[DFT (r2SCAN)] W5MoIr5Cu [Pm]: lattice constant a = 5.559 angstrom, b = 4.436 angstrom, c = 7.294 angstrom